Simulation summary

Q: What does r²SCAN+rVV10, from the optical spectrum give for F2O2RbW [P4/mmm, tetragonal]?
A: The plasma frequency of the conduction electrons is 3.53 eV.

Task: estimate the r²SCAN, from the optical spectrum result for Be13Mg [Fm-3c, cubic].
Answer: plasma frequency of the conduction electrons 3.64 eV

Task: estimate the r²SCAN, from the optical spectrum result for BaHf2S4 [P2/m, monoclinic].
Answer: plasma frequency of the conduction electrons 3.79 eV

Task: estimate the r²SCAN, from the optical spectrum result for TlAg2S2 [I4/mmm].
Answer: plasma frequency of the conduction electrons 2.70 eV

Task: estimate the r²SCAN, from the optical spectrum result for InMo6S8 [R-3, rhombohedral].
Answer: plasma frequency of the conduction electrons 1.66 eV

Task: estimate the r²SCAN, from the optical spectrum result for AlGa2Mg2 [I4/mmm, tetragonal].
Answer: plasma frequency of the conduction electrons 7.90 eV

Task: estimate the r²SCAN, from the optical spectrum result for AlBaGe [P-6m2, hexagonal].
Answer: plasma frequency of the conduction electrons 3.41 eV

Q: What does r²SCAN, from the optical spectrum give for IrO2Cl [Cmcm]?
A: The plasma frequency of the conduction electrons is 4.21 eV.

Task: estimate the PBEsol, from the optical spectrum result for CaPd2Al2 [P4/nmm] (wavelength: 633, thickness: 10).
Answer: plasma frequency of the conduction electrons 5.10 eV

Q: What does PBEsol, from the optical spectrum give for Li3Sn2 [I4/mmm] (wavelength: 800, thickness: 10)?
A: The plasma frequency of the conduction electrons is 7.26 eV.

Q: What does PBEsol, from the optical spectrum give for BaPPt [P213, cubic] (wavelength: 532, thickness: 10)?
A: The plasma frequency of the conduction electrons is 1.75 eV.

Q: What does r²SCAN, from the optical spectrum give for CaYGa2Si2 [P-6m2]?
A: The plasma frequency of the conduction electrons is 3.91 eV.